Calculated properties

With DFT-HSE06, we obtain for a substitutional vanadium impurity at the silicon site paired with a carbon vacancy defect in 4H-SiC (4H polytype, charge +2, spin 1/2, on the hexagonal site of C and the quasi-cubic site of Si, about Cs symmetry, nucleus: Si with 4 C at 1.88 to 1.91 Å, 3.31 Å from the atom with the most spin) (remark: the isotropic part lacks core polarization) a ²⁹Si A-tensor principal component of least magnitude of -24.4 MHz, a median-magnitude eigenvalue of A(²⁹Si) of -24.6 MHz and a ²⁹Si A-tensor eigenvalue of greatest magnitude of -30.7 MHz.